Simulation summary

At the r2SCAN+rVV10 level, the orthorhombic TiSi(110)/orthorhombic YAlO3(100) interface (remark: this method failed a lab check: work of separation) shows a separation work of 1.94 J/m².
According to r2SCAN+rVV10, the hexagonal Ti(10-10)/SnSe(010) [Cmcm] interface (remark: this method failed a lab check: work of separation) has a separation work of 2.61 J/m².
At the r2SCAN+rVV10 level, the orthorhombic Ag3Sn(001)/trirutile ZnSb2O6(100) interface (remark: this method failed a lab check: work of separation) shows a separation work of 1.27 J/m².
At the r2SCAN with hybrid band edges level, amorphous Sc0.9Ta0.1O1.6 on 4H-SiC (remark: a learned potential made the glass) shows a hole tunneling barrier of 2.19 eV.
According to r2SCAN+rVV10 with HSE06 band edges, I4/m Nb5Te4(100) on R-3m MgB9N(10-11) (remark: this method failed a lab check: a barrier's change between two metals on one substrate) has an n-type barrier height of 1.14 eV and a p-type barrier height of 1.21 eV.
According to r2SCAN+rVV10, the cubic ZnSe(110)/cubic CuBr(110) interface has a separation work of 0.723 J/m², a minimum distance across the interface d_min of 2.32 Å and an interface dipole of -0.112 eV.
According to r2SCAN+rVV10, the cubic YMg(100)/tetragonal BaCu2O2(001) interface (remark: this method failed a lab check: work of separation) has a separation work of 2.96 J/m².
According to DD-RSH-CAM, double perovskite NaCa2IO6 has a calculated DD-RSH-CAM band gap of 7.15 eV.
At the r2SCAN level, PbBi [#187] shows a shear elastic modulus of 10 GPa and a Young's modulus (Y) of 28 GPa.
At the r2SCAN+rVV10 level, the cubic ZrN(100)/tetragonal CaO2(001) interface shows a minimum distance across the interface d_min of 1.96 Å and an interface dipole of -3.56 eV.
According to r2SCAN+rVV10, P4/mmm FeNi(001) on P-4m2 AlInP2(001) [zincblende (100)] (remark: this method failed a lab check: work of separation) has a separation work of 2.70 J/m².
At the r2SCAN+rVV10 with HSE06 band edges level, a film of orthorhombic OsP2(101) on orthorhombic Sr3Sn2O7(100), coincidence cell 2 shows a valence band step from Sr3Sn2O7 to OsP2 of 3.84 eV and a conduction band step from Sr3Sn2O7 to OsP2 of 1.09 eV.